Computed values

## Hf$_{2}$AgNi$_{3}$Al$_{2}$ (P-4m2)
r²SCAN results
theoretical density: 9.769 g/cm^3
⟨d$_{NN}$⟩: 2.644 Å
length of lattice vector a: 4.333 Å
cell length c: 6.291 Å
average nearest-neighbor distance at the 8-coordinate Ag site: 2.729 Å